1. Ba2V4Te3O18 (C2/c): r²SCAN hole mass (at 6° from a) 6.0 m_e, hole mass (at 6° from the normal to the ab plane) 9.9 m_e, hole mass (along b) 21 m_e
2. C15H13MnNO5 (P-1): r²SCAN+rVV10 hole mass (at 13° from the normal to the ab plane) 15 m_e, hole mass (at 18° from a) 33 m_e
3. Gd3ReO7 (Cmcm): r²SCAN hole mass (along c) 1.3 m_e, hole mass (along a) 9.4 m_e, hole mass (along b) 14 m_e
4. Sr3CuIrO6 (C2/c): r²SCAN hole mass (along b) 2.3 m_e, hole mass (at 11° from a) 4.8 m_e, hole mass (at 11° from the normal to the ab plane) 14 m_e